Computed values

KNiPO4·H2O [Pmn21], (100) surface, ending in O over H / r²SCAN+U / local magnetic moment of the topmost Ni atoms: 1.65 μ_B
nickel manganese indium oxide NiMnIn2O6 [#14], (111) surface plane, terminated by 3 O, with O beneath / r²SCAN+U / local magnetic moment of the topmost Ni atoms: 1.63 μ_B / local magnetic moment of the topmost Mn atoms: 2.60 μ_B
TlGdTe2 [R-3m], (10-14) surface, ending in Te over TlGd / r²SCAN+rVV10 / local magnetic moment of the topmost Gd atoms: 7.03 μ_B
NiAs2O6(10-12) surface [#162], O-terminated, with As beneath / r²SCAN+U / local magnetic moment of the topmost Ni atoms: 1.69 μ_B
rubidium tungsten chloride RbW3Cl9 [#147], (0001) surface plane, Rb-terminated, with 6 Cl beneath / r²SCAN+U / local magnetic moment of the topmost W atoms: 1.56 μ_B
strontium ruthenium oxide SrRu2O6 [#193], (10-10) surface plane, terminated by half a layer of SrO2, with Ru beneath / r2SCAN / local magnetic moment of the topmost Ru atoms: 1.16 μ_B
rubidium manganese chloride Rb3Mn2Cl7 [#139], (112) surface plane, Rb-terminated, with Cl and 2 Cl beneath / r²SCAN+U+rVV10 / local magnetic moment of the topmost Mn atoms: 4.29 μ_B
barium iron fluoride BaFeF4 [#36], (100) surface plane, terminated by half a layer of BaFeF4, with BaFeF4 beneath / r²SCAN+U / local magnetic moment of the topmost Fe atoms: 3.36 μ_B
Gd2HfO5 [Cmcm], (100) surface, ending in Gd2HfO5 over Gd2HfO5 / r2SCAN / local magnetic moment of the topmost Gd atoms: 6.81 μ_B
YCrSeO6(10-12) surface [#163], O-terminated, with 2 O, O, CrSe and 2 O beneath / r²SCAN+U / local magnetic moment of the topmost Cr atoms: 2.24 μ_B
NdFe3(BO3)4 [R32], (01-12) surface, ending in half a plane of O over FeB, half a plane of O and O / r²SCAN+U (remark: 4f moments left out) / local magnetic moment of the topmost Fe atoms: 3.79 μ_B
Mn2Ir intermetallic [#63], (001) surface plane, Mn2Ir-terminated, with Mn2Ir beneath / r2SCAN / local magnetic moment of the topmost Mn atoms: 4.04 μ_B
gadolinium nickel germanide GdNiGe3 [#65], (131) surface plane, NiGe3-terminated, with 2 Gd beneath / r2SCAN / local magnetic moment of the topmost Gd atoms: 7.08 μ_B
lanthanum tin oxide La6SnO12 [#2], (20-1) surface plane, O-terminated, with 3 O beneath / r2SCAN / local magnetic moment of the topmost O atoms: 0.76 μ_B
FeNi3 intermetallic [#194], (10-10) surface plane, terminated by 2 Ni, with FeNi beneath / r2SCAN / local magnetic moment of the topmost Ni atoms: 0.86 μ_B / local magnetic moment of the topmost Fe atoms: 3.17 μ_B
double perovskite strontium iron rhenium oxide(101) surface [#87], terminated by half a layer of Fe, with O beneath / r2SCAN / local magnetic moment of the topmost Fe atoms: 2.97 μ_B / local magnetic moment of the topmost Re atoms: 0.42 μ_B